Crystal; Space group; System; Functional; Remark; Result
GeSi2C2Sn; Pmm2; N substituting for C (next to 4 Si), 1 in 8; SCAN; doubtful: it includes the strain energy of another functional's geometry; substitution energy -0.5 eV
CNb2Se2; -; silicon replacing carbon (Si_C) in a sheet, 1 of 9 replaced; HISS; doubtful: the cells may differ in a second way, such as a distortion that only some of them made, so their differences needn't come from the stated change; work function φ 5.3 eV
hexagonal AuN3Zr4; P63/mmc, hexagonal; neutral vacant nitrogen site (Va_N) (site 2 of 2), 48-atom supercell, referenced to the pure elements; HSE; doubtful: it includes the strain energy of another functional's geometry; E_form 3.8 eV
monoclinic C4Nb3Ti5; Cm, monoclinic; neutral vacant titanium site (Va_Ti) (site 1 of 4), 24-atom supercell; HSE; -; density of states N(E) averaged over approximately EF ± 0.4 eV 0.407 states/eV per atom